Calculated properties

## In2S3 [R-3c], +3% shear strain between [0001] and [1-100]
PET-OMAD-S (machine-learned potential) results
strain energy per atom: 1.225 meV atom⁻¹
shear stress τ: 0.601 GPa

## BiSb3S4Te2 [Cm], -1% uniaxial strain along [010]
r2SCAN+D3(BJ) results
strain energy per atom: 0.614 meV atom⁻¹
applied uniaxial stress (σ > 0 for tension): -0.738 GPa